the RPA on the volume (on r²SCAN's orbitals) gives Cr2ThSi2 [I4/mmm, tetragonal] a volume by the RPA of 17.54 Å³ per atom.
DFT (r2SCAN) predicts that V2NbO6 [P4_2/mnm, tetragonal] has an energy of formation of -2.8 eV/atom.
r²SCAN+DMFT at 600 K with a fixed double counting predicts that AlFe3C [R-3m, rhombohedral] (double counting: fixed, kelvin: 600) has a magnetic ions' share of the states at the poorer edge of the gap by DMFT, taken as 0 if there is no gap or a wide band sets it of 0.00 %.
DFT (r2SCAN) predicts that SnHgRb2Se4 [I-42m, tetragonal] has a volume of 31 Å³/atom.
DFT (r2SCAN) gives Sr2GeS4 [P2_1/m, monoclinic] a density of 3.52 g/cm³, an energy above competing phases of -43 meV/atom and a cohesive energy of 4.39 eV/atom. Measurements on it find a density of 3.56 g/cm³ (monoclinic, calculated from X-ray cell).
DFT (r2SCAN) predicts that honeycomb IrNa2O3 has an energy of formation of -1.4 eV/atom.
AFQMC on cohesion (against r²SCAN) predicts that Li5YO4 [P2/m] has a correction by AFQMC to the cohesive energy of 0.07 eV per atom.
derived from r²SCAN and from the RPA on the volume (on r²SCAN's orbitals) gives Al5Sb3Te3 [Pmm2, orthorhombic] a shrinkage by the RPA of 1.4 %.
r²SCAN+rVV10 gives 2H-AlAgO2 a density of 6.35 g/cm³, an energy above competing phases of -59 meV/atom and a cohesive energy of 5.38 eV/atom.
HSE06 with spin-orbit coupling predicts that SrSb2 [P2_1/m, monoclinic] has a band gap by HSE06 with spin-orbit coupling of 0.07 eV and an inversion energy by HSE06 (negative if inverted) of -0.70 eV.
DFT (r2SCAN) predicts that Nb2Ti3C4 [C2/m, monoclinic] has a net moment of 0.0 μB/atom.
diffusion Monte Carlo on cohesion (with LDA's fixed nodes) gives SrSiF6 [R-3m, rhombohedral] a cohesive energy by diffusion Monte Carlo of 5.30 eV per atom.
DFT (r2SCAN) gives Pt2Fe [I4_1/amd, tetragonal] an energy of formation of -0.3 eV/atom.
DFT (r2SCAN) predicts that HfTa3N6 [P21/m] has an energy of formation of -1.4 eV/atom.
r²SCAN+rVV10 predicts that a (101) slab of BeLi2I4 [I-42m, tetragonal] has a surface energy of 0.2 J/m2.
r²SCAN+U gives trirutile VTa2O6 a calculated least direct gap of 0.87 eV.
G₀W₀@HSE06 with spin-orbit coupling predicts that chalcopyrite CdGeAs2 (start: HSE06) has a calculated band gap of 0.6 eV. In experiments on it, the band gap is 0.53 eV.
DFT (r2SCAN) gives FeSb2O6 [P42/mnm] (remark: the magnetic order is undecided) a largest atomic moment of 3.54 μB, a magnetisation of 0.47 T, a size of the spin polarisation at Fermi level of 85 % and a lead of parallel spins over the best other order of 3 meV per magnetic atom.
hybrid DFT (HSE06) gives AlCdSbTe [R3m, rhombohedral] a calculated least direct gap of 1.62 eV and a density of 5.03 g/cm³.
DFT (r2SCAN) predicts that a (111) slab of AgPt5Si [P4/mmm, tetragonal] has a work function of 5.1 eV.
hybrid DFT (HSE06) gives WMo3Se8 [P-6m2] a calculated band gap of 1.4 eV.
DFT (r2SCAN) gives Mn3Fe2Si3 [P63/mcm] an energy of formation of -0.4 eV/atom.
DFT (r2SCAN) predicts that SrAl2Se4 [Cccm] has a volume of 27 Å³/atom.
DFT (r2SCAN) predicts that Pt9In2Bi [P4/mmm] has an energy of formation of -0.3 eV/atom.